formula & space group & theory & remark & ΔH_f [eV/atom] \\
\hline
Nb₃Co₄Ge₄ & #71 & DFT-PBEsol & - & -0.43 \\
H₄GeNI₃ & #146 & r²SCAN+rVV10 & doubtful: it relaxed to a cell whose proportions differ from the given one's by over 8% & -0.54 \\
Ta₅Mo & #65 & DFT-HSE06 & doubtful: it includes the strain energy of another functional's geometry & -0.08 \\
ZrIrAs & #129 & OFR2 & - & -0.57 \\